At the DFT (PBEsol) level, NbCo2Pt (Fm-3m, cubic) (remark: doubtful: the cell is unstable against strain in DFT) shows a c11 of 186.6 GPa, a c12 of 283.8 GPa and a c44 of 115.4 GPa. According to WC, Sr2LuAgF8 (I4/mmm, tetragonal) has a mean atomic volume of 14.8 Å^3/atom. According to r2SCAN meta-GGA, NaAgLiRhH6 (F-43m, cubic) has a low-frequency dielectric constant of 13.6. At the DFT-LDA level, Pb2SrS3 (P-3m1, trigonal) shows a hole eff. mass (directional harmonic avg.) of 0.245 m₀, a Voigt–Reuss–Hill shear modulus of 34.21 GPa, a modulus of elasticity (Hill average) of 87.18 GPa, a c11 of 106.5 GPa and a c12 of 34.12 GPa. According to r2SCAN meta-GGA, Ru2NiAl3 (P-3m1, trigonal) (at a pressure of 2.5 GPa) has a cell parameter a of 4.149 Å, a lattice constant c of 5.061 Å, a crystallographic density D_x of 7.523 g/cm^3, a mean NN distance of 2.510 Å, a minimum first-shell coordination distance d_min of Ru of 2.500 Å and a longest Ru bond length in the first coordination shell of 2.560 Å. As measured, AuCu3 (Fm-3m) has a band gap of 0 eV (a metal, no gap). At the DFT (PBEsol) level, AuCu3 (P6_3/mmc, hexagonal) shows a calculated bandgap energy of 0.00 eV. At the DFT (PBEsol) level, PdNiGeSi (Pmc21) shows a lowest zone-center optical phonon frequency (negative if imaginary) of 118.2 cm⁻¹, an EPC constant λ of 0.278 and an electronic mean free path at T = 300 K of 10.78 nm. At the optB88-vdW level, Y2S2Te (Immm, orthorhombic) shows a calculated minimum direct band gap of 2.135 eV. At the HSE06 hybrid DFT level, PdSn (P6_3/mmc, hexagonal) (with the lattice vectors of AuSn) shows a N(E) within ~0.2 eV of E_F of 0.432 states/eV per atom and a Fermi velocity averaged over the Fermi surface of 9.858 10⁵ m/s. At the HSE06 hybrid DFT level, Sc3InAl2N6 (P-3m1, trigonal) (with the lattice vectors of Sc3GaAl2N6) shows a calculated bandgap energy of 2.25 eV. According to DFT-LDA, MgZn3S4 (P-43m) (-3% biaxial strain in the (001) plane) has a strain energy E_s of 10.04 meV atom⁻¹ and an average in-plane stress (σ_xx + σ_yy)/2 (tensile > 0) of -2.813 GPa. At the SevenNet-l3i5 (machine-learned potential) level, TaNbNi (Fmmm) shows a ΔE_f of -0.23 eV per atom. According to DFT (PBEsol), CrRh4 (I4/mmm, tetragonal) (remark: without LO-TO splitting) has a top zone-centre optical mode of 277 cm⁻¹. At the BLYP level, BaLuO2Cl (P4mm) shows an effective mass of electrons of 0.42 m₀. According to DFT (PBEsol), BaAuSi (P6_3/mmc, hexagonal) has a N(E) within ~0.2 eV of E_F of 0.715 states/eV per atom, a Voigt–Reuss–Hill shear modulus of 24.56 GPa, a modulus of elasticity (Hill average) of 65.18 GPa, a c11 of 109.3 GPa, a c12 of 64.21 GPa and a c13 of 37.08 GPa. According to DFT (PBEsol), SbTeS (C2/m, monoclinic) (with the lattice vectors of BiTeS) has a mean NN distance of 2.602 Å and an average Sb-site bond length (6 nearest neighbors) of 2.917 Å. In the lab, In0.5Ga0.5As (alloy) shows a band gap of 0.8 eV (polycrystal, 100 K, direct, n = 5e16 to 2.5e18 cm-3, photoconductivity). According to SCAN+rVV10, ordered In0.5Ga0.5As (Cm, monoclinic) has a calculated bandgap energy of 0.24 eV. According to GW (G0W0@PBEsol), face-centered cubic platinum has a N(E) within ~0.2 eV of E_F of 1.777 states/eV per atom and a Fermi velocity averaged over the Fermi surface of 4.368 10⁵ m/s. At the GFN1-xTB (tight binding) level, open-framework silicon (Si24) (Cmcm, orthorhombic) (-0.8% [010] uniaxial strain) shows a lowest zone-center optical phonon frequency (negative if imaginary) of 46.44 cm⁻¹. At the HISS+SOC level, ordered InAs0.5P0.25Sb0.25 (I-4, tetragonal) shows a mean atomic volume of 28.6 Å^3/atom. According to r2SCAN meta-GGA, Sn7C3 (Imm2, orthorhombic) has a mean atomic volume of 22.8 Å^3/atom. At the HSE12s level, Si5C3 (R3m, rhombohedral) shows a mean atomic volume of 12.2 Å^3/atom. According to DFT (PBEsol), ordered Ba0.75Sr0.25 (P-6m2, hexagonal) has a cell parameter a of 4.294 Å, a lattice constant c of 14.14 Å, a crystallographic density D_x of 3.674 g/cm^3 and a mean NN distance of 4.294 Å. At the HSE06 hybrid DFT level, SrCaMgPSb (Cmc2_1, orthorhombic) shows a mean atomic volume of 28.6 Å^3/atom.